[DFT (PBEsol)] rubidium potassium silver antimonide RbK2Ag3Sb2 [R-3m, no. 166], cadmium at the silver position (CdAg), 1 in 12 (remark: doubtful): substitution energy = 0.44 eV
[hybrid DFT (HSE06)] TiCuGeSi [P4/nmm, no. 129], (1 0 0) facet, 5.4 Å film (remark: doubtful: it includes the strain energy of another functional's geometry): surface energy = 1.99 J/m²
[DFT (PBEsol)] barium magnesium aluminum germanide Ba2Mg3AlGe4 [P-4m2, no. 115]: density of states within about 0.4 eV of the Fermi level = 0.196 states/eV per atom
[r2SCAN+D3(BJ)] HfTiS2Se2 [P2/m, no. 10], ultrathin sheet, 1 layer: cleavage energy = 0.37 J/m²
[hybrid DFT (HSE06)] TiTaMoIr, (110) film, about 9 Å thick, with Co for the outermost Ir: work function = 4.54 eV
[PBEsol+DMFT] monoclinic wolframite ScNbO4, manganese at the scandium position (MnSc), 1 in 4: largest lasting moment of a d shell in the paramagnet = 3.880 μB, largest instantaneous moment of a d shell = 3.960 μB
[hybrid DFT (HSE06)] tantalum tungsten carbide Ta5WC6 [C2/m, no. 12], (1 1 0) facet, 8.9 Å film: work function = 3.83 eV
[DFT (PBEsol)] SrZrF6 [Fm-3m]: volume = 21.5 Å³ per atom